First-principles data

AgPd<sub>3</sub>Ba<sub>4</sub> (space group Pmm2, #25); r2SCAN meta-GGA; V<sub>zz</sub> at the Ag nucleus 8.37 ×10²¹ V/m²; silver electric field gradient (EFG) asymmetry parameter 0.46
HfP2S6 (space group R3); r²SCAN+rVV10; hole effective mass in the ab plane 1.2 m_e; c-axis hole mass m<sub>h</sub>,c 7.9 m_e
Al<sub>8</sub>Pt<sub>3</sub>Y<sub>3</sub> (space group C2/m, #12); r2SCAN meta-GGA; C11 192 GPa; C12 77.5 GPa; C13 58.3 GPa; C22 208 GPa; C23 83.9 GPa; C33 199 GPa
IrYLa<sub>2</sub>Ca (space group P4/mmm, #123); r2SCAN meta-GGA; intensity reflection coefficient at 450 nm 48 %; intensity reflection coefficient at 550 nm 54 %; intensity reflection coefficient at 633 nm 53 %; intensity reflection coefficient at 650 nm 53 %
PuCs<sub>2</sub>B<sub>2</sub>O<sub>7</sub> (space group C2/c, #15); r2SCAN meta-GGA; size of the spin moment per plutonium atom with spin-orbit interaction included 1.59 μB; net spin moment with SOC 1.89 μB per formula unit
Al<sub>3</sub>FeMn<sub>2</sub> (space group P4/mmm, #123); r2SCAN meta-GGA; heat of formation -0.28 eV atom⁻¹
Al<sub>4</sub>Sr<sub>11</sub>BaO<sub>16</sub>F<sub>4</sub> (space group P422, #89); r2SCAN meta-GGA; hole effective mass in the ab plane 2.8 m_e; c-axis hole mass m<sub>h</sub>,c 1.6 m_e
Fr4IBr3 (space group Cmmm); r²SCAN+rVV10 shifted to the HSE06 gap; energy at which direct absorption first reaches 1 per micrometre 4.78 eV; theoretical excess of the optical onset over the energy gap 0.12 eV; energy at which direct absorption first reaches 10 per micrometre 5.64 eV; α at 589 nm (direct transitions only) 0.00 per μm; theoretical maximum power conversion efficiency of a 0.5 μm thick solar cell from direct absorption 0.0 %
SrBa (space group Cmmm, #65); r2SCAN meta-GGA; L* value 79; color coordinate a* -2; colour coordinate b* 6; C* (CIELAB color) 6
Nb<sub>6</sub>TaTi (space group Amm2, #38); r2SCAN meta-GGA; ħω_p 5.90 eV; Fermi-surface rms average of v<sub>F</sub> 4.17 ×10⁵ m/s; interconnect figure of merit ρλ 6.50 ×10⁻¹⁶ Ω m²; ω<sub>p</sub>,min 5.32 eV; highest plasma frequency ω<sub>p</sub> in any direction 6.72 eV; ρ<sub>0λ</sub> along the best axis 5.00 ×10⁻¹⁶ Ω m²
Sr2Ir2GaSn3 (space group Cm), 193Ir Mössbauer spectrum; r2SCAN meta-GGA; average Mössbauer isomer shift (IS) referenced to iridium metal 0.07 mm/s
RbCl (space group Pm-3m); r²SCAN + SOC; valence-band spin splitting 0.00 meV; spin-splitting parameter α of the valence band 0.00 eV Å; conduction band spin-splitting energy 0.00 meV; k-linear conduction-band spin-splitting coefficient 0.00 eV Å
ZnFr<sub>2</sub>F<sub>5</sub> (space group P4/mmm, #123); r2SCAN meta-GGA; mean atoms-in-molecules (AIM) charge on Fr 0.95 e; mean atoms-in-molecules (AIM) charge on Zn 1.72 e; mean atoms-in-molecules (AIM) charge on F -0.72 e
Tb2Rh3Sn5 (space group Cmc21); r2SCAN meta-GGA; C44 38.1 GPa; C55 54.9 GPa; C66 47.7 GPa
NiMn(PO4)2 (space group P21/m); r²SCAN+U shifted to the HSE06 gap; principal refractive index at 589 nm (axis inclined 5° to c) 2.35; refractive index at 589 nm nearly normal to the bc plane 2.56; n (E ∥ b, λ = 589 nm) 2.74
Au<sub>6</sub>HfMg (space group C2/m, #12); r2SCAN meta-GGA; Au–Au nearest-neighbor distance 2.90 Å; minimum Hf–Au interatomic distance 2.91 Å; minimum Mg–Au interatomic distance 2.92 Å